DFT results

Within r2SCAN on r2SCAN+rVV10 geometries, reacted Ta(NtBu)(NEt2)3 (turned into C16H40N4Ta (with H from the slab, with no bond to the surface)) on β-Si3N4(0001) termination carrying 6.0 OH + 6.0 NH per nm² (adsorbate coverage of 0.67 per nm²) (remark: the surface is metastable, as it has a lower form; other products may be lower) is found to have an adsorbate-induced vacuum level shift relative to the adsorbate-free surface of -1.41 eV.
Intact adsorbed PCl3 on hydroxylated monoclinic HfO2(-111), with 2.3 terminal OH and 2.3 bridging OH per nm² (coverage 0.76 per nm²) was studied in r2SCAN on r2SCAN+rVV10 geometries (remark: at best metastable, as a reacted form is lower), where its adsorbate-induced vacuum level shift relative to the adsorbate-free surface equals -0.09 eV.
Within r2SCAN on r2SCAN+rVV10 geometries, the adsorbed product of the step AlMe3 → AlMe2* + Me* on clean rutile TiO2(110) (adsorbate coverage of 0.87 per nm²) (remark: the product may have lower forms) is found to have an adsorbate-induced vacuum level shift relative to the adsorbate-free surface of -0.11 eV.